Calculated properties

According to hybrid DFT (HSE06), Cd5ZnSTe5 (P3m1, trigonal) has an effective mass of electrons of 0.13 m_e.

According to DFT (PBEsol), GaNbO4 (gallium orthoniobate) (C2/m, monoclinic) (+3% biaxial strain in the (001) plane) (remark: doubtful) has an effective mass of electrons of 2.09 m_e.

As measured, CuGaS2 (I-42d) has an electron mass of 0.13 m_e (phase-shift-difference). At the TASK level, chalcopyrite copper gallium disulfide shows an effective mass of electrons of 0.24 m_e.

At the DFT (r2SCAN) level, potassium silver arsenide (K5AgAs2) (R-3m, rhombohedral) shows an effective mass of electrons of 0.22 m_e.

At the DFT (PBEsol) level, K3TeF (Pm-3m) shows an effective mass of electrons of 0.26 m_e.

According to TASK, ZnGeIn2O5 (P3m1, trigonal) has an effective mass of electrons of 0.28 m_e.

At the DFT (r2SCAN) level, Cd5Zn2S6Se (R3m, rhombohedral) shows an effective mass of electrons of 0.15 m_e.

According to DFT (r2SCAN), 2H delafossite copper(I) aluminate (+1% biaxial strain in the (10-10) plane) has an effective mass of electrons of 0.69 m_e.

According to DFT (PBEsol), Cu3TaS3Te (R3m, rhombohedral) (+2% uniaxial strain along [1-100], other dimensions held) has an effective mass of electrons of 1.15 m_e.

At the DFT (PBEsol) level, Ba2SrIn3Ge3H3 (R3) (remark: doubtful) shows an effective mass of electrons of 0.07 m_e.

At the DFT (r2SCAN) level, Ba2LaTaO6 (R-3) (remark: doubtful) shows an effective mass of electrons of 0.86 m_e.

At the mTASK level, Mg2GeO4 (magnesium orthogermanate) (I4/mmm, tetragonal) (at 16 GPa) shows an effective mass of electrons of 0.38 m_e.